First-principles data

Task: estimate the r2SCAN+rVV10 result for P21/c ZrO2 (-3% biaxial strain relative to the polar phase's (111) plane, lowest-energy orientation for this phase).
Answer: Born effective charge Z* of Zr (average) 5.33 e and Born effective charge Z* of O (average) -2.67 e